Simulation summary

orthorhombic In2GaBSb4 (#25), lead-for-indium substitution (Pb_In), 1 in 8
functional: r2SCAN+SOC
remark: doubtful: it includes the strain energy of another functional's geometry
ΔE_sub: 1.2 eV

tetragonal LaMnIn5 (#123), cadmium-for-indium substitution (Cd_In) (12-fold site), 1 in 20
functional: hybrid DFT (HSE06)
remark: doubtful: it includes the strain energy of another functional's geometry
ΔE_sub: 0.1 eV

cadmium germanium phosphide chalcopyrite, scandium-for-cadmium substitution (Sc_Cd), 1 in 8
functional: DFT (LDA)
remark: doubtful: it includes the strain energy of another functional's geometry
ΔE_sub: -0.8 eV

monoclinic wolframite scandium niobate, indium-for-scandium substitution (In_Sc), 1 in 4
functional: DFT-PBEsol
ΔE_sub: 5.2 eV

tetragonal CsRbOsO4 (#82), barium-for-rubidium substitution (Ba_Rb), 1 in 4
functional: DFT-PBEsol
ΔE_sub: -1.6 eV

trigonal In2GaP2As (#164), selenium-for-arsenic substitution (Se_As), 1 in 4
functional: r2SCAN+rVV10
ΔE_sub: -1.2 eV

monoclinic Pd5Se4 (#14), phosphorus-for-selenium substitution (P_Se) (site 1 of 2), 1 in 16
functional: PET-MAD-S 1.6 (machine-learned potential)
ΔE_sub: 0.2 eV

La8SbP3Te4 (R-3m), As substituting for P, 1 in 6
functional: vdW-DF
remark: doubtful: it includes the strain energy of another functional's geometry
ΔE_sub: 0.1 eV